{"formula": "periclase (MgO)", "case": "Oᵢ⁰, 54-atom cell, Mg-rich", "xc": "DFT-r2SCAN", "defect formation energy [eV]": 8.8}
{"formula": "Al3PAsSb", "sg": "P3m1", "case": "neutral As vacancy, 24-atom cell, from the pure elements", "xc": "DFT-r2SCAN", "defect formation energy [eV]": 4.4}
{"formula": "SnSi₄C₅", "sg": "P3m1", "case": "V_Si⁰ (site 2 of 4), 30-atom cell, from the pure elements", "xc": "DFT-PBE", "defect formation energy [eV]": 6.9}
{"formula": "YHfZr₂", "sg": "P3m1", "case": "Hfᵢ⁰, 48-atom cell, from the pure elements", "xc": "DFT-PBE", "defect formation energy [eV]": 2.7}
{"formula": "Ge3C", "sg": "P-4m2", "case": "neutral Ge vacancy (next to 4 Ge), 32-atom cell, Ge-rich", "xc": "DFT-PBE", "defect formation energy [eV]": -0.8}
{"formula": "MgO2", "sg": "Pa-3", "case": "neutral Li interstitial, 24-atom cell, Mg-rich", "xc": "revTPSS", "remark": "doubtful: it includes the strain energy of another functional's geometry", "defect formation energy [eV]": 1.8}
{"formula": "ScGaO₃", "sg": "Cm", "case": "Cuᵢ⁰, 30-atom cell, from the pure elements", "xc": "DFT-PBE", "defect formation energy [eV]": 3.3}
{"formula": "SnSi3", "sg": "Pmma", "case": "neutral Sn interstitial, 32-atom cell, Si-rich", "xc": "DFT-PBE", "defect formation energy [eV]": 1.5}
{"formula": "Fe₃Co₂Ni", "sg": "P4/mmm", "case": "V_Ni⁰, 24-atom cell, from the pure elements", "xc": "MACE-MPA-0 (machine-learned potential)", "defect formation energy [eV]": 1.4}
{"formula": "In₂GaAlO₆", "sg": "P6̄m2", "case": "V_O⁰ (next to 3 Al), 30-atom cell, from the pure elements", "xc": "DFT-PBE", "remark": "doubtful: it includes the strain energy of another functional's geometry", "defect formation energy [eV]": 6.1}
{"formula": "NbWS4", "sg": "P-6m2", "case": "neutral S vacancy (next to 3 Nb), 24-atom cell, from the pure elements", "xc": "PET-MAD-S 1.6 (machine-learned potential)", "remark": "doubtful: it includes the strain energy of another functional's geometry", "defect formation energy [eV]": 2.8}
{"formula": "TiW₇", "sg": "P2/m", "case": "V_W⁰ (site 3 of 4), 32-atom cell, Ti-rich", "xc": "DFT-r2SCAN", "remark": "doubtful: it includes the strain energy of another functional's geometry", "defect formation energy [eV]": 4.4}